| Crystal | Space group | Case | Method | Remark | E_form [eV per atom] |
|---|---|---|---|---|---|
| TaNbCN | Pmm2 | 2 + 2 superlattice | MACE-MPA-0 (machine-learned potential) | - | -0.64 |
| Pt2NiPdGe4 | Pm | 2 + 2 superlattice | PET-OMat-S (machine-learned potential) | - | -0.41 |
| KTlTeCl6 | F-43m | 1 + 1 superlattice | PBE | doubtful: it includes the strain energy of another functional's geometry | -1.00 |
| BaSrZrSnO6 | Pmmm | 1 + 1 superlattice | LDA | doubtful: it includes the strain energy of another functional's geometry | -3.11 |